Relaxed structures from a DFT study of the reaction O-Zr(C5H5)(NMe2)2* + H2O → O-Zr(C5H5)(NMe2)(OH)* + HNMe2 (co-reactant's ligand exchange; following O-H* + ZrCp(NMe2)3 → O-Zr(C5H5)(NMe2)2* + HNMe2; the grafted Zr is bonded to two O and one OH of the surface) on hydroxylated monoclinic ZrO2(001), with 7.5 bridging OH per nm²

They can include metastable forms, forms that only their symmetry keeps from distorting, and reference structures, such as a clean host or a free molecule. Many lattices were held, and may come from another functional. Learned potentials proposed many of the starting structures, and made any amorphous part.

A slab (9 C, 34 H, 2 N, 73 O and 33 Zr atoms), relaxed in r2SCAN+rVV10 with the first 36 atoms held:
151
Lattice="10.2553 0 0 0 10.4642 0 0 0 30" pbc="T T F"
H 3.344 1.965 6.001
H 8.471 1.965 6.001
H 3.344 7.197 6
H 8.47 7.197 6.002
O 3.894 1.322 6.456
O 9.021 1.323 6.457
O 3.894 6.554 6.456
O 9.021 6.554 6.456
H 0.603 0.282 6.557
H 5.73 0.278 6.562
H 0.602 5.511 6.561
H 5.73 5.51 6.561
O 4.349 3.903 6.783
O 9.478 3.904 6.783
O 4.349 9.136 6.783
O 9.477 9.136 6.783
O 1.222 0.825 7.076
O 6.349 0.824 7.078
O 1.222 6.057 7.077
O 6.349 6.056 7.077
Zr 3.026 5.014 7.702
Zr 8.153 5.014 7.702
Zr 3.026 10.246 7.702
Zr 8.154 10.246 7.702
Zr 5.121 2.435 7.93
Zr 10.249 2.435 7.93
Zr 5.122 7.667 7.93
Zr 10.249 7.667 7.93
O 1.74 3.493 8.247
O 6.868 3.492 8.246
O 1.74 8.725 8.247
O 6.868 8.724 8.246
O 3.649 1.244 9.036
O 8.777 1.244 9.037
O 3.649 6.476 9.036
O 8.777 6.476 9.036
O 4.071 3.928 9.345
O 9.202 3.924 9.34
O 4.067 9.157 9.332
O 9.202 9.155 9.326
O 0.865 1.634 9.833
O 0.867 6.86 9.841
O 5.977 1.659 9.861
O 5.975 6.891 9.868
Zr 2.497 2.798 10.241
Zr 7.621 2.813 10.247
Zr 2.501 8.024 10.235
Zr 7.636 8.025 10.233
Zr 4.755 0.219 10.669
Zr 9.884 0.224 10.665
Zr 4.776 5.446 10.693
Zr 9.902 5.445 10.682
O 1.321 4.269 11.02
O 6.475 4.326 10.979
O 1.306 9.504 10.988
O 6.45 9.525 10.965
O 3.184 1.335 11.619
O 8.31 1.334 11.622
O 8.325 6.554 11.629
O 3.188 6.564 11.65
O 3.671 3.875 11.932
O 8.802 3.881 11.93
O 3.652 9.096 11.903
O 8.786 9.091 11.893
O 0.407 0.939 12.542
O 5.493 0.868 12.583
O 5.499 6.101 12.635
O 0.421 6.155 12.571
Zr 7.212 10.208 12.846
Zr 2.122 4.999 12.904
Zr 7.252 4.997 12.926
Zr 2.085 10.224 12.856
Zr 4.36 2.428 13.309
Zr 9.468 2.429 13.301
Zr 9.441 7.618 13.296
Zr 4.325 7.652 13.309
O 6.119 3.418 13.571
O 6.003 8.74 13.65
O 0.889 3.565 13.714
O 0.852 8.782 13.701
O 2.778 1.284 14.195
O 7.904 1.278 14.195
O 7.872 6.557 14.207
O 2.751 6.541 14.284
O 8.331 9.202 14.445
O 3.253 3.999 14.538
O 3.196 9.21 14.465
O 8.42 4 14.566
O 10.215 1.691 15.261
O 5.067 1.79 15.339
O 10.173 6.978 15.339
O 4.979 7.102 15.41
Zr 6.899 2.75 15.54
Zr 1.676 7.994 15.548
Zr 1.658 2.775 15.573
Zr 6.856 7.962 15.56
Zr 3.806 0.219 15.804
Zr 8.938 0.174 15.803
O 5.758 4.503 16.04
Zr 3.887 5.468 15.955
Zr 9.088 5.402 16.143
O 0.539 9.669 16.411
O 5.634 9.668 16.376
H 6.362 5.166 16.478
O 0.549 4.19 16.646
O 7.469 6.431 16.738
H 1.18 10.341 16.744
O 2.434 1.238 16.763
O 7.607 1.243 16.756
O 2.214 6.402 16.847
H 6.268 10.283 16.8
O 2.969 3.749 17.047
O 3.004 9.001 17.023
O 8.081 9.052 16.982
O 8.023 3.757 17.12
H 3.789 8.436 17.058
H 8.702 8.422 17.362
H 8.544 3.035 17.489
H 3.501 3.065 17.465
H 0.313 8.044 18.089
Zr 1.684 5 18.341
N 4.294 5.546 18.277
H 5.04 3.539 18.387
N 9.833 6.048 18.415
H 5.861 6.984 18.433
H 4.237 7.67 18.508
H 6.253 4.77 18.576
H 1.206 1.749 18.755
C 5.21 4.532 18.808
C 4.835 6.803 18.787
C 9.935 7.467 18.769
H 8.937 7.922 18.807
H 2.199 7.657 19.011
H 8.454 4.573 19.123
H 7.869 6.217 19.153
C 8.756 5.595 19.317
C 1.373 2.587 19.417
H 3.586 2.608 19.571
O 2.148 6.919 19.643
C 2.638 3.055 19.826
H 0.059 7.607 19.79
H 9.59 3.284 19.906
H 5.131 4.449 19.905
H 3.064 6.795 19.929
H 4.915 6.806 19.898
C 0.399 3.41 20.007
H 9.038 5.699 20.374
C 2.447 4.179 20.657
C 1.056 4.405 20.765
H 3.228 4.752 21.141
H 0.59 5.202 21.326

A slab (9 C, 34 H, 2 N, 73 O and 33 Zr atoms), relaxed in r2SCAN+rVV10 with the first 36 atoms held:
151
Lattice="10.2553 0 0 0 10.4642 0 0 0 30" pbc="T T F"
H 3.344 1.965 6.001
H 8.471 1.965 6.001
H 3.344 7.197 6
H 8.47 7.197 6.002
O 3.894 1.322 6.456
O 9.021 1.323 6.457
O 3.894 6.554 6.456
O 9.021 6.554 6.456
H 0.603 0.282 6.557
H 5.73 0.278 6.562
H 0.602 5.511 6.561
H 5.73 5.51 6.561
O 4.349 3.903 6.783
O 9.478 3.904 6.783
O 4.349 9.136 6.783
O 9.477 9.136 6.783
O 1.222 0.825 7.076
O 6.349 0.824 7.078
O 1.222 6.057 7.077
O 6.349 6.056 7.077
Zr 3.026 5.014 7.702
Zr 8.153 5.014 7.702
Zr 3.026 10.246 7.702
Zr 8.154 10.246 7.702
Zr 5.121 2.435 7.93
Zr 10.249 2.435 7.93
Zr 5.122 7.667 7.93
Zr 10.249 7.667 7.93
O 1.74 3.493 8.247
O 6.868 3.492 8.246
O 1.74 8.725 8.247
O 6.868 8.724 8.246
O 3.649 1.244 9.036
O 8.777 1.244 9.037
O 3.649 6.476 9.036
O 8.777 6.476 9.036
O 4.069 3.927 9.35
O 9.202 3.924 9.339
O 4.068 9.156 9.332
O 9.202 9.155 9.327
O 0.865 1.637 9.835
O 0.865 6.863 9.843
O 5.98 1.657 9.855
O 5.977 6.887 9.865
Zr 2.496 2.8 10.245
Zr 7.622 2.809 10.243
Zr 2.501 8.027 10.236
Zr 7.635 8.027 10.234
Zr 4.754 0.221 10.668
Zr 9.887 0.222 10.663
Zr 4.773 5.449 10.693
Zr 9.902 5.446 10.681
O 1.326 4.279 11.015
O 6.469 4.318 10.978
O 1.307 9.504 10.989
O 6.451 9.527 10.964
O 3.187 1.34 11.622
O 8.311 1.334 11.622
O 8.326 6.558 11.63
O 3.186 6.567 11.653
O 8.802 3.877 11.925
O 3.652 9.103 11.905
O 8.789 9.095 11.894
O 3.669 3.883 11.952
O 0.404 0.932 12.541
O 5.503 0.883 12.573
O 5.511 6.115 12.62
O 0.419 6.151 12.576
Zr 7.216 10.214 12.844
Zr 2.117 4.997 12.911
Zr 7.25 4.993 12.908
Zr 2.085 10.22 12.867
Zr 4.361 2.421 13.316
Zr 9.472 2.42 13.299
Zr 9.458 7.633 13.299
Zr 4.318 7.65 13.307
O 6.098 3.447 13.591
O 6.004 8.742 13.639
O 0.902 3.546 13.689
O 0.862 8.78 13.705
O 2.776 1.282 14.201
O 7.91 1.279 14.198
O 7.903 6.535 14.222
O 2.747 6.532 14.286
O 8.327 9.205 14.445
O 8.398 3.993 14.549
O 3.199 9.205 14.474
O 3.24 3.994 14.594
O 10.236 1.687 15.255
O 5.094 1.759 15.309
O 10.165 7.016 15.345
O 4.975 7.088 15.372
Zr 6.829 7.981 15.547
Zr 1.659 2.809 15.581
Zr 6.891 2.755 15.553
Zr 1.691 7.977 15.591
Zr 3.807 0.226 15.807
Zr 8.947 0.171 15.806
Zr 3.845 5.5 15.98
Zr 8.999 5.456 16.044
O 5.687 4.434 16.135
O 0.543 9.676 16.41
O 5.641 9.679 16.372
O 0.462 4.233 16.503
H 6.287 5.117 16.537
O 7.394 6.433 16.707
O 2.516 1.35 16.775
O 7.63 1.253 16.762
H 1.169 10.292 16.838
H 6.275 10.295 16.795
O 2.234 6.389 16.866
O 8.092 9.024 16.99
O 2.983 9.055 17.034
O 8.021 3.81 17.123
O 2.953 3.903 17.234
H 3.717 8.466 17.249
H 8.707 8.363 17.327
H 8.604 3.114 17.447
H 3.407 3.097 17.511
H 0.776 7.899 18.147
H 0.345 1.656 18.223
H 6.113 7.502 18.297
Zr 1.258 4.798 18.398
N 4.697 5.91 18.357
N 9.77 6.178 18.417
H 6.417 4.683 18.55
H 4.451 7.978 18.729
H 4.884 3.868 18.838
H 3.765 5.864 18.789
C 5.215 7.205 18.835
C 10.234 7.527 18.787
H 9.417 8.261 18.783
C 0.6 2.348 19.014
C 5.431 4.8 18.987
H 8.18 4.988 19.145
H 7.866 6.715 19.149
H 2.784 2.03 19.22
C 8.634 5.954 19.319
H 2.314 6.98 19.308
C 1.895 2.55 19.545
H 8.895 3.225 19.575
O 2.265 6.073 19.631
C 9.963 3.182 19.718
H 0.349 7.534 19.823
H 5.457 7.154 19.905
H 5.529 4.971 20.068
H 8.941 6.025 20.373
C 1.802 3.508 20.574
C 0.454 3.911 20.675
H 2.624 3.914 21.145
H 0.069 4.653 21.359

A slab (9 C, 34 H, 2 N, 73 O and 33 Zr atoms), relaxed in r2SCAN+rVV10 with the first 36 atoms held:
151
Lattice="10.2553 0 0 0 10.4642 0 0 0 30" pbc="T T F"
H 3.344 1.965 6.001
H 8.471 1.965 6.001
H 3.344 7.197 6
H 8.47 7.197 6.002
O 3.894 1.322 6.456
O 9.021 1.323 6.457
O 3.894 6.554 6.456
O 9.021 6.554 6.456
H 0.603 0.282 6.557
H 5.73 0.278 6.562
H 0.602 5.511 6.561
H 5.73 5.51 6.561
O 4.349 3.903 6.783
O 9.478 3.904 6.783
O 4.349 9.136 6.783
O 9.477 9.136 6.783
O 1.222 0.825 7.076
O 6.349 0.824 7.078
O 1.222 6.057 7.077
O 6.349 6.056 7.077
Zr 3.026 5.014 7.702
Zr 8.153 5.014 7.702
Zr 3.026 10.246 7.702
Zr 8.154 10.246 7.702
Zr 5.121 2.435 7.93
Zr 10.249 2.435 7.93
Zr 5.122 7.667 7.93
Zr 10.249 7.667 7.93
O 1.74 3.493 8.247
O 6.868 3.492 8.246
O 1.74 8.725 8.247
O 6.868 8.724 8.246
O 3.649 1.244 9.036
O 8.777 1.244 9.037
O 3.649 6.476 9.036
O 8.777 6.476 9.036
O 4.07 3.927 9.345
O 9.2 3.923 9.342
O 4.073 9.157 9.328
O 9.199 9.156 9.333
O 0.861 1.639 9.837
O 0.867 6.862 9.841
O 5.984 1.653 9.854
O 5.98 6.883 9.861
Zr 2.498 2.796 10.241
Zr 7.622 2.81 10.248
Zr 2.503 8.026 10.23
Zr 7.63 8.031 10.237
Zr 4.765 0.219 10.669
Zr 9.88 0.227 10.668
Zr 4.773 5.446 10.688
Zr 9.903 5.446 10.679
O 1.321 4.269 11.017
O 6.463 4.305 10.993
O 1.313 9.52 10.968
O 6.45 9.524 10.984
O 3.192 1.334 11.618
O 8.305 1.337 11.637
O 3.191 6.562 11.641
O 8.324 6.56 11.628
O 3.668 3.876 11.938
O 8.796 3.878 11.938
O 3.662 9.095 11.886
O 8.782 9.105 11.91
O 0.402 0.938 12.547
O 5.506 0.888 12.587
O 0.415 6.146 12.564
O 5.516 6.117 12.611
Zr 2.091 10.228 12.836
Zr 2.114 4.991 12.904
Zr 7.252 4.998 12.922
Zr 7.222 10.218 12.878
Zr 4.357 2.429 13.319
Zr 9.456 2.417 13.316
Zr 9.444 7.622 13.289
Zr 4.338 7.652 13.289
O 6.083 3.476 13.637
O 0.876 8.759 13.644
O 0.878 3.556 13.719
O 6.023 8.738 13.662
O 2.765 1.288 14.191
O 7.893 1.288 14.234
O 7.879 6.549 14.217
O 2.78 6.538 14.252
O 3.21 9.215 14.427
O 3.236 4.003 14.548
O 8.353 9.213 14.5
O 8.401 4.006 14.574
O 10.186 1.689 15.278
O 5.045 1.793 15.331
O 10.182 6.971 15.275
O 5.004 7.057 15.392
Zr 1.688 7.994 15.498
Zr 1.658 2.749 15.576
Zr 6.868 2.768 15.581
Zr 6.852 7.964 15.579
Zr 3.802 0.205 15.794
Zr 8.938 0.182 15.886
Zr 3.865 5.476 15.956
Zr 9.073 5.429 16.075
O 5.704 4.453 16.242
O 0.553 9.631 16.321
O 5.63 9.652 16.369
O 0.531 4.178 16.628
H 6.336 5.131 16.613
O 7.46 6.396 16.726
H 1.162 10.289 16.728
H 6.259 10.338 16.708
O 2.423 1.221 16.758
O 7.411 1.185 16.758
O 2.173 6.381 16.757
O 2.995 9.006 16.964
O 2.974 3.719 17.054
O 8.091 3.753 17.143
O 8.106 8.979 17.063
H 3.742 8.449 17.209
H 8.778 3.137 17.427
H 8.715 8.286 17.351
H 3.522 3.048 17.472
O 9.432 0.825 18.166
H 8.457 0.989 18.166
H 1.059 7.95 18.188
Zr 1.649 4.998 18.264
N 3.954 5.674 18.393
N 9.987 6.264 18.361
H 5.09 3.88 18.586
H 9.592 0.048 18.715
H 4.926 7.554 18.73
H 6.005 5.358 18.812
C 0.283 7.54 18.833
H 3.149 7.6 18.791
H 1.185 1.87 18.854
H 9.754 8.31 18.935
C 5.029 4.888 19
H 8.329 5.082 18.978
C 4.023 6.99 19.026
H 8.067 6.815 19.058
C 8.814 6.026 19.219
C 1.316 2.735 19.488
H 3.523 2.799 19.745
H 9.499 3.483 19.769
C 2.555 3.241 19.934
H 0.708 7.447 19.853
C 0.303 3.595 19.951
H 4.915 4.807 20.093
H 4.072 6.901 20.124
H 9.068 6.036 20.288
C 2.312 4.413 20.682
C 0.921 4.637 20.689
H 3.056 5.033 21.163
H 0.424 5.449 21.198

A slab (9 C, 34 H, 2 N, 73 O and 33 Zr atoms), relaxed in r2SCAN+rVV10 with the first 36 atoms held:
151
Lattice="10.2553 0 0 0 10.4642 0 0 0 30" pbc="T T F"
H 3.344 1.965 6.001
H 8.471 1.965 6.001
H 3.344 7.197 6
H 8.47 7.197 6.002
O 3.894 1.322 6.456
O 9.021 1.323 6.457
O 3.894 6.554 6.456
O 9.021 6.554 6.456
H 0.603 0.282 6.557
H 5.73 0.278 6.562
H 0.602 5.511 6.561
H 5.73 5.51 6.561
O 4.349 3.903 6.783
O 9.478 3.904 6.783
O 4.349 9.136 6.783
O 9.477 9.136 6.783
O 1.222 0.825 7.076
O 6.349 0.824 7.078
O 1.222 6.057 7.077
O 6.349 6.056 7.077
Zr 3.026 5.014 7.702
Zr 8.153 5.014 7.702
Zr 3.026 10.246 7.702
Zr 8.154 10.246 7.702
Zr 5.121 2.435 7.93
Zr 10.249 2.435 7.93
Zr 5.122 7.667 7.93
Zr 10.249 7.667 7.93
O 1.74 3.493 8.247
O 6.868 3.492 8.246
O 1.74 8.725 8.247
O 6.868 8.724 8.246
O 3.649 1.244 9.036
O 8.777 1.244 9.037
O 3.649 6.476 9.036
O 8.777 6.476 9.036
O 4.07 3.926 9.344
O 9.201 3.923 9.34
O 4.069 9.156 9.332
O 9.203 9.156 9.331
O 0.862 1.638 9.84
O 0.865 6.864 9.842
O 5.982 1.655 9.853
O 5.98 6.885 9.861
Zr 2.498 2.8 10.242
Zr 7.624 2.806 10.244
Zr 2.5 8.028 10.236
Zr 7.633 8.028 10.233
Zr 4.76 0.221 10.665
Zr 9.89 0.221 10.673
Zr 4.773 5.447 10.689
Zr 9.903 5.445 10.676
O 1.322 4.273 11.015
O 6.466 4.308 10.983
O 1.316 9.513 10.99
O 6.452 9.53 10.964
O 3.188 1.336 11.624
O 8.311 1.333 11.635
O 3.187 6.564 11.646
O 8.328 6.558 11.624
O 3.668 3.877 11.934
O 8.796 3.874 11.931
O 3.661 9.1 11.905
O 8.787 9.099 11.902
O 0.407 0.931 12.56
O 5.507 0.887 12.572
O 5.51 6.11 12.609
O 0.42 6.15 12.563
Zr 2.116 4.993 12.905
Zr 7.252 4.998 12.906
Zr 2.111 10.235 12.867
Zr 7.205 10.201 12.857
Zr 4.362 2.426 13.314
Zr 9.448 2.406 13.308
Zr 4.324 7.648 13.302
Zr 9.461 7.624 13.286
O 6.09 3.48 13.627
O 6.032 8.698 13.62
O 0.872 3.545 13.701
O 0.883 8.777 13.676
O 2.785 1.301 14.209
O 7.868 1.273 14.225
O 7.907 6.532 14.206
O 2.754 6.548 14.267
O 3.232 4.009 14.538
O 3.227 9.237 14.482
O 8.339 9.2 14.469
O 8.403 3.999 14.568
O 10.145 1.691 15.285
O 5.076 1.786 15.296
O 10.179 6.993 15.291
O 5.008 7.022 15.376
Zr 6.862 7.914 15.546
Zr 1.68 8.028 15.537
Zr 1.637 2.74 15.556
Zr 6.884 2.779 15.563
Zr 8.888 0.158 15.845
Zr 3.817 0.256 15.881
Zr 3.845 5.464 15.957
Zr 9.081 5.427 16.072
O 5.686 4.431 16.238
O 5.659 9.571 16.277
O 0.497 9.664 16.38
O 0.527 4.181 16.609
H 6.316 5.1 16.623
O 2.281 1.176 16.724
O 7.459 6.377 16.72
H 6.29 10.183 16.702
H 1.141 10.369 16.667
O 7.481 1.206 16.806
O 2.17 6.388 16.77
O 2.967 3.681 17.038
O 3.007 9.027 17.023
O 8.098 8.981 17.035
O 8.064 3.768 17.138
H 3.754 8.438 17.19
H 8.721 8.328 17.376
H 3.555 3.046 17.467
H 8.658 3.085 17.467
H 5.847 1.206 17.81
O 4.87 1.174 17.954
H 1.096 7.912 18.211
Zr 1.622 4.973 18.251
N 3.927 5.629 18.407
N 9.98 6.255 18.36
H 5.039 3.819 18.589
H 4.724 0.615 18.727
H 1.02 1.832 18.779
H 5.973 5.284 18.829
C 0.285 7.532 18.83
H 4.93 7.481 18.789
H 3.153 7.568 18.799
H 9.783 8.329 18.892
C 4.99 4.824 19.009
H 8.291 5.11 18.966
H 8.072 6.848 19.054
C 4.005 6.937 19.056
C 8.8 6.04 19.212
C 1.183 2.687 19.424
H 3.398 2.67 19.638
H 9.402 3.514 19.753
C 2.449 3.134 19.863
C 0.212 3.576 19.919
H 0.672 7.442 19.866
H 4.874 4.736 20.101
H 4.022 6.836 20.155
H 9.052 6.041 20.283
C 2.261 4.296 20.644
C 0.88 4.576 20.672
H 3.034 4.875 21.129
H 0.418 5.397 21.201

A slab (9 C, 32 H, 2 N, 72 O and 33 Zr atoms), relaxed in r2SCAN+rVV10 with the first 36 atoms held:
148
Lattice="10.2553 0 0 0 10.4642 0 0 0 30" pbc="T T F"
H 3.344 1.965 6.001
H 8.471 1.965 6.001
H 3.344 7.197 6
H 8.47 7.197 6.002
O 3.894 1.322 6.456
O 9.021 1.323 6.457
O 3.894 6.554 6.456
O 9.021 6.554 6.456
H 0.603 0.282 6.557
H 5.73 0.278 6.562
H 0.602 5.511 6.561
H 5.73 5.51 6.561
O 4.349 3.903 6.783
O 9.478 3.904 6.783
O 4.349 9.136 6.783
O 9.477 9.136 6.783
O 1.222 0.825 7.076
O 6.349 0.824 7.078
O 1.222 6.057 7.077
O 6.349 6.056 7.077
Zr 3.026 5.014 7.702
Zr 8.153 5.014 7.702
Zr 3.026 10.246 7.702
Zr 8.154 10.246 7.702
Zr 5.121 2.435 7.93
Zr 10.249 2.435 7.93
Zr 5.122 7.667 7.93
Zr 10.249 7.667 7.93
O 1.74 3.493 8.247
O 6.868 3.492 8.246
O 1.74 8.725 8.247
O 6.868 8.724 8.246
O 3.649 1.244 9.036
O 8.777 1.244 9.037
O 3.649 6.476 9.036
O 8.777 6.476 9.036
O 4.071 3.927 9.345
O 9.2 3.923 9.344
O 4.07 9.157 9.33
O 9.199 9.155 9.331
O 0.863 1.636 9.834
O 0.866 6.861 9.841
O 5.984 1.65 9.853
O 5.982 6.88 9.86
Zr 2.497 2.797 10.242
Zr 7.621 2.81 10.248
Zr 2.502 8.024 10.232
Zr 7.632 8.028 10.236
Zr 4.758 0.221 10.667
Zr 9.882 0.226 10.666
Zr 4.775 5.446 10.69
Zr 9.902 5.446 10.681
O 1.323 4.271 11.017
O 6.462 4.303 10.999
O 1.308 9.509 10.98
O 6.441 9.516 10.982
O 3.188 1.334 11.616
O 8.307 1.336 11.631
O 3.191 6.56 11.643
O 8.325 6.559 11.629
O 3.673 3.874 11.937
O 8.797 3.881 11.941
O 3.656 9.095 11.893
O 8.78 9.102 11.903
O 0.407 0.944 12.539
O 5.506 0.894 12.578
O 5.516 6.12 12.616
O 0.421 6.154 12.566
Zr 2.091 10.231 12.843
Zr 2.118 4.995 12.902
Zr 7.251 4.996 12.929
Zr 7.208 10.211 12.865
Zr 4.37 2.435 13.32
Zr 9.457 2.415 13.31
Zr 9.443 7.622 13.292
Zr 4.33 7.651 13.3
O 6.094 3.472 13.645
O 0.884 3.553 13.705
O 0.853 8.791 13.679
O 5.994 8.756 13.678
O 2.79 1.292 14.191
O 7.891 1.28 14.217
O 7.88 6.545 14.217
O 2.763 6.546 14.261
O 3.198 9.218 14.44
O 3.245 4.007 14.54
O 8.325 9.197 14.469
O 8.41 3.997 14.587
O 10.213 1.667 15.256
O 10.17 6.987 15.289
O 5.083 1.773 15.351
O 4.996 7.059 15.401
Zr 1.674 8.006 15.523
Zr 1.665 2.744 15.551
Zr 6.895 2.762 15.6
Zr 6.853 7.957 15.587
Zr 3.822 0.198 15.803
Zr 8.937 0.158 15.831
Zr 3.855 5.476 15.963
Zr 9.07 5.43 16.091
O 5.693 4.447 16.23
O 0.54 9.66 16.401
O 5.655 9.65 16.416
O 0.524 4.173 16.6
H 6.318 5.115 16.623
O 2.435 1.212 16.748
O 7.452 6.407 16.731
H 1.185 10.321 16.747
O 7.616 1.243 16.787
O 2.16 6.377 16.762
H 6.281 10.272 16.842
O 2.96 3.71 17.033
O 3.01 9.002 16.975
O 8.132 8.996 17.035
O 8.05 3.798 17.166
H 3.748 8.437 17.229
H 8.738 8.335 17.39
H 3.513 3.045 17.453
H 8.615 3.096 17.508
H 1.102 7.899 18.2
Zr 1.61 4.97 18.251
N 3.923 5.628 18.405
N 9.972 6.255 18.361
H 5.019 3.805 18.575
H 0.956 1.82 18.761
H 5.967 5.258 18.82
C 0.299 7.523 18.831
H 4.937 7.473 18.8
H 3.16 7.568 18.81
H 9.806 8.326 18.913
C 4.98 4.809 19.001
H 8.277 5.131 18.992
C 4.01 6.932 19.062
H 8.082 6.872 19.085
C 8.8 6.055 19.231
C 1.145 2.672 19.4
H 3.358 2.591 19.615
C 2.423 3.088 19.835
H 9.383 3.532 19.756
C 0.196 3.575 19.912
H 0.704 7.42 19.859
H 4.865 4.715 20.092
H 4.023 6.824 20.16
H 9.071 6.051 20.297
C 2.265 4.247 20.625
C 0.889 4.555 20.667
H 3.052 4.803 21.113
H 0.45 5.38 21.208

A slab (7 C, 27 H, 1 N, 73 O and 33 Zr atoms), relaxed in r2SCAN+rVV10 with the first 36 atoms held:
141
Lattice="10.2553 0 0 0 10.4642 0 0 0 30" pbc="T T F"
H 3.344 1.965 6.001
H 8.471 1.965 6.001
H 3.344 7.197 6
H 8.47 7.197 6.002
O 3.894 1.322 6.456
O 9.021 1.323 6.457
O 3.894 6.554 6.456
O 9.021 6.554 6.456
H 0.603 0.282 6.557
H 5.73 0.278 6.562
H 0.602 5.511 6.561
H 5.73 5.51 6.561
O 4.349 3.903 6.783
O 9.478 3.904 6.783
O 4.349 9.136 6.783
O 9.477 9.136 6.783
O 1.222 0.825 7.076
O 6.349 0.824 7.078
O 1.222 6.057 7.077
O 6.349 6.056 7.077
Zr 3.026 5.014 7.702
Zr 8.153 5.014 7.702
Zr 3.026 10.246 7.702
Zr 8.154 10.246 7.702
Zr 5.121 2.435 7.93
Zr 10.249 2.435 7.93
Zr 5.122 7.667 7.93
Zr 10.249 7.667 7.93
O 1.74 3.493 8.247
O 6.868 3.492 8.246
O 1.74 8.725 8.247
O 6.868 8.724 8.246
O 3.649 1.244 9.036
O 8.777 1.244 9.037
O 3.649 6.476 9.036
O 8.777 6.476 9.036
O 4.071 3.926 9.347
O 9.199 3.923 9.342
O 4.071 9.157 9.33
O 9.198 9.155 9.332
O 0.863 1.638 9.833
O 5.988 1.645 9.848
O 0.866 6.865 9.836
O 5.986 6.875 9.856
Zr 2.494 2.8 10.242
Zr 7.623 2.808 10.246
Zr 2.503 8.026 10.233
Zr 7.631 8.03 10.238
Zr 4.76 0.223 10.667
Zr 9.881 0.225 10.667
Zr 4.773 5.449 10.69
Zr 9.904 5.449 10.677
O 1.328 4.282 11.008
O 6.455 4.293 11.004
O 1.31 9.511 10.979
O 6.434 9.509 10.991
O 3.191 1.337 11.616
O 8.307 1.338 11.632
O 3.194 6.564 11.64
O 8.322 6.561 11.635
O 3.671 3.88 11.947
O 8.797 3.882 11.934
O 3.658 9.099 11.898
O 8.776 9.11 11.906
O 0.411 0.947 12.53
O 5.512 0.907 12.574
O 5.525 6.133 12.609
O 0.427 6.164 12.551
Zr 2.097 10.239 12.84
Zr 2.118 5.001 12.906
Zr 7.247 4.992 12.919
Zr 7.204 10.208 12.874
Zr 4.37 2.437 13.322
Zr 9.456 2.41 13.304
Zr 9.449 7.623 13.291
Zr 4.332 7.653 13.305
O 0.894 3.541 13.68
O 6.073 3.499 13.667
O 0.844 8.819 13.679
O 5.99 8.765 13.7
O 2.795 1.294 14.194
O 7.887 1.276 14.22
O 7.885 6.526 14.244
O 2.774 6.548 14.255
O 3.195 9.224 14.446
O 8.323 9.191 14.483
O 3.247 4.007 14.564
O 8.399 3.976 14.563
O 10.219 1.659 15.249
O 10.192 6.978 15.224
O 5.093 1.767 15.347
O 5.008 7.046 15.409
Zr 1.666 2.744 15.545
Zr 1.662 8.043 15.525
Zr 6.891 2.765 15.608
Zr 6.858 7.965 15.618
Zr 3.824 0.207 15.813
Zr 8.937 0.162 15.839
Zr 9.031 5.446 16.02
Zr 3.858 5.479 15.97
O 5.672 4.428 16.302
O 0.53 9.655 16.44
O 5.662 9.652 16.436
O 0.515 4.209 16.501
H 6.295 5.079 16.719
O 2.178 6.437 16.736
O 2.445 1.232 16.757
O 7.627 1.262 16.794
O 7.455 6.429 16.775
H 1.176 10.3 16.809
H 6.284 10.269 16.873
O 3.011 9.031 16.981
O 2.886 3.734 17.081
O 8.156 9.009 17.058
O 8.057 3.832 17.158
H 3.73 8.452 17.258
H 8.785 8.377 17.43
H 3.42 3.077 17.54
H 8.639 3.136 17.482
O 10.002 6.299 17.914
Zr 1.521 5.08 18.149
N 3.834 5.647 18.431
H 9.319 6.294 18.592
H 4.859 3.795 18.676
H 4.814 7.513 18.828
H 3.035 7.577 18.824
H 0.502 2.074 18.886
H 5.835 5.216 18.987
C 4.821 4.802 19.098
C 3.896 6.954 19.084
C 0.729 2.968 19.453
H 9.039 4.044 19.521
C 10.087 4 19.789
H 2.904 2.724 19.859
C 2.004 3.315 19.955
H 4.626 4.712 20.179
H 3.905 6.851 20.182
C 0.553 4.991 20.503
C 1.893 4.56 20.616
H 0.148 5.911 20.904
H 2.691 5.092 21.114
